{"formula": "YSc2N3", "sg": "I4/mmm", "case": "(110) surface, 4.6 Å film", "xc": "PBEsol", "ionization energy [eV]": 2.96}
{"formula": "trigonal HfSeTe", "sg": "#156", "case": "nanosheet, thickness of 4 layers", "xc": "PBE+D3(BJ)", "cleavage energy [J/m2]": 0.48}
{"formula": "HfZr2TiSi4", "sg": "Pm", "xc": "LAK", "remark": "doubtful: it includes the strain energy of another functional's geometry", "energy of formation [eV/atom]": -0.80}
{"formula": "anatase (titania)", "case": "(110) slab, 8.0-Å-thick slab", "xc": "PBEsol", "electron affinity [eV]": 4.38, "lab value": "TiO2 (anatase, I41/amd): electron affinity 4.1 eV (conduction band minimum relative to vacuum)"}
{"formula": "hexagonal actinium mononitride", "sg": "#186", "xc": "PBEsol", "density of states within about 0.4 eV of the Fermi level [states/eV per atom]": 0.105}
{"formula": "orthorhombic ordered Sn₀.₅Si₀.₅O₂", "sg": "#30", "xc": "PBEsol", "mean distance from Si to its 6 nearest neighbours [Å]": 1.844}
{"formula": "tetragonal NbZrHf₂Sr₄O₁₂", "sg": "#139", "xc": "PBE", "remark": "doubtful: the cell and its end members may not have kept one structure", "energy of mixing from Sr2HfNbO6 and Sr2HfZrO6 in the P4/mmm structure [meV/atom]": 11.24}
{"formula": "(110) orthorhombic SiCO₄ surface", "sg": "#20", "case": "13.5-Å-thick slab", "xc": "PBE+D3", "calculated smallest direct gap [eV]": 3.117}
{"formula": "cubic sodium zinc hydride NaZnH₃", "sg": "#221", "case": "Cd_Na center, 1 of 8 replaced", "xc": "PET-OMat-S (machine-learned potential)", "substitution energy [eV]": 2.62}
{"formula": "(100) tetragonal In₃P₂Sb surface", "sg": "#119", "case": "4.3-Å-thick slab", "xc": "LDA", "electron affinity [eV]": 4.00}
{"formula": "tetragonal strontium platinum germanide SrPtGe₃", "sg": "#107", "case": "Ca_Sr center, 20% Ca-doped", "xc": "PBEsol", "density of states within about 0.4 eV of the Fermi level [states/eV per atom]": 0.317}
{"formula": "(010) monoclinic ordered Ga₀.₆Al₀.₄P₀.₈As₀.₂ surface", "sg": "#8", "case": "5.8-Å-thick slab", "xc": "r2SCAN", "electron affinity [eV]": 5.05}
{"formula": "half-Heusler NiTiSi", "xc": "PBEsol", "remark": "without LO-TO splitting", "top optical phonon [cm-1]": 344}
{"formula": "hexagonal zirconium tungsten nitride ZrWN₂", "sg": "#187", "case": "Zrᵢ⁰ center, 32 atoms/cell", "xc": "PBE", "density of states within about 0.4 eV of the Fermi level [states/eV per atom]": 0.395}
{"formula": "Pd3Ru", "sg": "P63/mmc", "case": "neutral Pd-on-Ru antisite, 24-atom cell, Ru-rich", "xc": "MACE-MPA-0 (machine-learned potential)", "defect formation energy [eV]": -1.18}
{"formula": "(0001) α-quartz germanium oxide surface", "sg": "#152", "case": "9.6-Å-thick slab", "xc": "SevenNet-l3i5 (machine-learned potential)", "surface energy [J/m2]": 0.49}